DFT results

At the r²SCAN level, copper impurity at the Σ5 (210)[001] symmetric tilt boundary in fcc iridium (substituting for Ir, 1.21 solute atoms per nm²) shows a d$_{min}$(Cu-Ir) of 2.61 Å, a Bader charge of the Cu solute of 0.38 e and an expansion normal to the boundary relative to the clean boundary of -0.02 Å.